Simulation summary

1. RuGa (space group Pm-3m), slip by 1/2[1-11] on (110): RPBE on r²SCAN geometries (remark: not checked against measurements) unstable stacking fault energy (relaxed only along the normal) 702 mJ/m², fault energy after the whole slip (relaxed only along the normal) 542 mJ/m²
2. CdTe (space group F-43m), shear displacement of 1/2[1-10] across the (111) slip plane, shuffle-set slip, 10×10²⁰ conduction electrons per cubic centimeter: HSE06 on r²SCAN geometries (remark: not checked against measurements) unstable stacking fault energy (also relaxed sideways) 275 mJ/m²
3. SiC (space group F-43m), shear displacement of 1/2[1-10] across the (111) slip plane, on the shuffle plane: LDA on r²SCAN geometries (remark: not checked against measurements) unstable stacking fault energy (also relaxed sideways) 3451 mJ/m²
4. InN (space group P6_3mc), shear displacement of 1/3[-12-10] across the (10-10) slip plane, cut at d = 2.08 Å, normal strain ε⊥ = +3% (tension positive), with the work term of the constant normal stress included: HSE06 on r²SCAN geometries (remark: not checked against measurements; the cell has little or no gap) unstable stacking fault energy (relaxed only along the normal) 1561 mJ/m²
5. GaP (space group F-43m), shear displacement of 1/2[1-10] across the (111) slip plane, on the shuffle plane, hole density nh = 2×10²⁰ /cm³ (free carriers): LDA on r²SCAN geometries (remark: not checked against measurements) unstable stacking fault energy (relaxed only along the normal) 1430 mJ/m²
6. NiAl (space group Pm-3m), shear displacement of 1/2[1-11] across the (110) slip plane, ε⊥ = −3% (tension positive), energies as enthalpies at the resulting constant normal stress: r2SCAN meta-GGA (remark: not checked against measurements) unstable stacking fault energy (relaxed only along the normal) 1115 mJ/m², fraction of the slip at the energy's maximum (relaxed only along the normal) 0.6, greatest restoring stress (relaxed only along the normal) 12.56 GPa, fault energy after the whole slip (relaxed only along the normal) 927 mJ/m²
7. ZnO (space group P6_3mc), shear displacement of 1/3[-12-10] across the (10-10) slip plane, interlayer gap 1.83 Å at the cut, pre-compressed by 3% along the slip-plane normal, stress held constant and its work counted: r2SCAN meta-GGA (remark: not checked against measurements) unstable stacking fault energy (relaxed only along the normal) 1191 mJ/m², fraction of the slip at the energy's maximum (relaxed only along the normal) 0.5, greatest restoring stress (relaxed only along the normal) 12.61 GPa
8. ZnTe (space group F-43m), shear displacement of 1/2[1-10] across the (111) slip plane, shuffle-set slip, 2×10²⁰ conduction electrons per cubic centimeter: HSE06 on r²SCAN geometries (remark: not checked against measurements) unstable stacking fault energy (relaxed only along the normal) 697 mJ/m²
9. In (space group I4/mmm), shear displacement of 1/2[11-1] across the (011) slip plane: RPBE on r²SCAN geometries (remark: not checked against measurements) unstable stacking fault energy (relaxed only along the normal) 65.4 mJ/m²
10. BAs (space group F-43m), slip by 1/2[1-10] on (111), in the shuffle set, with 2×10²⁰ free holes per cm³: LDA on r²SCAN geometries (remark: not checked against measurements) unstable stacking fault energy (relaxed only along the normal) 3014 mJ/m²
11. GaSb (space group F-43m), shear displacement of 1/2[1-10] across the (111) slip plane, on the shuffle plane, hole density nh = 10×10²⁰ /cm³ (free carriers): PBEsol on r²SCAN geometries (remark: not checked against measurements) unstable stacking fault energy (relaxed only along the normal) 862 mJ/m²
12. MoSi2 (space group I4/mmm), slip by [100] on (010), between atomic planes 1.60 Å apart: LDA on r²SCAN geometries (remark: not checked against measurements) unstable stacking fault energy (also relaxed sideways) 2352 mJ/m²